Computed values

Formula, Space group, System, Method, Isotropic ¹³C hyperfine coupling a [MHz], Axial ¹³C hyperfine coupling b (A∥ = a + 2b) [MHz], Net spin on the atom (in its Voronoi cell) [electrons]
4H-SiC, P63mc, "F on C's site next to a vacancy of Si, 4H polytype, charge 0, spin 1/2, on the hexagonal site of C and the quasi-cubic site of Si, about C1 symmetry, nucleus: C with 4 Si at 1.88 to 1.90 Å, 2.93 Å from the atom with the most spin", DD-PBE0 on HSE06 geometries, 13.0, 5.80, 0.049